Calculated properties

AlMg3 [Fmmm] was studied in DFT-LDA, where its electronic density of states near the Fermi level (within about 0.4 eV) equals 0.389 states/eV per atom.